Simulation summary

compound & case & method & remark & Ga 1s binding energy shift without final-state effects, relative to the Ga average in the defect-free film [eV] & change in the atom's initial-state Ga 1s binding energy on introducing the defect [eV] \\
\hline
amorphous oxide of Ga and Zn in the atomic ratio 5:1 & Ga atom (bonded to 4 O and 1 H; to 4 O without the defect; 1.87 Å from the defect) at interstitial H (charge -1; as H on metal; nearest metals Ga at 1.7 Å, Ga at 1.9 Å, Ga at 2.7 Å, Ga at 3.3 Å and Ga at 3.4 Å) & r2SCAN meta-GGA & not checked against measurements; a learned potential made the glass; usually not the lowest form at this charge; without the cell's charged background, about 0.2 eV higher per unit of positive charge; with the core hole its sign may differ & -0.04 & -0.09 \\
amorphous-phase Ga$_2$O$_3$ & Ga atom (bonded to 4 O; 2.60 Å from the defect) at interstitial H (charge -1; as H on metal; nearest metals Ga at 1.5 Å, Ga at 2.6 Å, Ga at 3.4 Å, Ga at 3.4 Å and Ga at 3.5 Å) & r2SCAN meta-GGA & not checked against measurements; a learned potential made the glass; usually not the lowest form at this charge; without the cell's charged background, about 0.2 eV higher per unit of positive charge; with the core hole its sign may differ & 0.26 & -0.15 \\
amorphous oxide of In and Ga in the atomic ratio 1:5 & Ga atom (bonded to 4 O; 2.44 Å from the defect) at interstitial H (charge -1; as H on metal; nearest metals Ga at 1.6 Å, Ga at 2.3 Å, Ga at 2.4 Å, Ga at 2.8 Å and Ga at 3.0 Å) & r2SCAN meta-GGA & not checked against measurements; a learned potential made the glass; usually not the lowest form at this charge; without the cell's charged background, about 0.2 eV higher per unit of positive charge; with the core hole its sign may differ & -0.59 & -0.10 \\